1. Fe1 In2 Ti6 (Amm2): r2SCAN meta-GGA Ti 3d PDOS at E_F (states/eV/Ti atom) 0.91, Fe 3d PDOS at E_F (states/eV/Fe atom) 0.48, In 5s PDOS at E_F (states/eV/In atom) 0.011, In 5p PDOS at E_F (states/eV/In atom) 0.16
2. Fe1 Sc6 Te2 (P-62m): r2SCAN meta-GGA Sc 3d PDOS at E_F (states/eV/Sc atom) 1.02, Fe 3d PDOS at E_F (states/eV/Fe atom) 0.55, Te 5s PDOS at E_F (states/eV/Te atom) 0.004, Te 5p PDOS at E_F (states/eV/Te atom) 0.042
3. Ag2 Co1 La8 (C2/m): r2SCAN meta-GGA La 5d PDOS at E_F (states/eV/La atom) 0.99, La 4f PDOS at E_F (states/eV/La atom) 0.10, Co 3d PDOS at E_F (states/eV/Co atom) 0.32, Ag 4d PDOS at E_F (states/eV/Ag atom) 0.037
4. Ni3Bi2S2 (R-3m): r2SCAN meta-GGA Ni 3d PDOS at E_F (states/eV/Ni atom) 0.40, Bi 6s PDOS at E_F (states/eV/Bi atom) 0.018, Bi 6p PDOS at E_F (states/eV/Bi atom) 0.53, S 3p PDOS at E_F (states/eV/S atom) 0.17